{"formula": "α-quartz GeO2", "sg": "P3121", "case": "N on O's site next to Y on Ge's site, charge +1, spin 1/2, about C1 symmetry, nucleus: Ge with 4 O at 1.70 to 1.84 Å, 2.73 Å from the atom with the most spin", "xc": "HSE06", "remark": "a lower, rearranged state exists", "CQ(⁷³Ge) [MHz]": -36.8, "η_EFG": 0.14, "spin-up minus spin-down electron count in the atom's Voronoi cell [electrons]": 0.001, "local s-channel spin population (PAW-sphere projection) [electrons]": -0.002, "net p-electron spin within the atom's projector augmented-wave sphere [electrons]": -0.002, "d-projected spin magnetization within the atom's PAW sphere [electrons]": 0.002}